DFT results

Mo(110) with half a monolayer of O adsorbed at three-fold hollows in a (2×1) pattern, surface Mo atom (bonded to H, O and 10 Mo; 1.1 Å below the adsorbate-free surface's top heavy atom) beside intact adsorbed SiH3(NiPr2), adsorbed at an areal density of 0.89/nm² by r2SCAN on r2SCAN+rVV10 geometries (remark: at best metastable, as a reacted form is lower) => Bader charge of Mo (ground state) 0.43 e, Bader charge of Mo (with the core hole, counting its charge) -0.01 e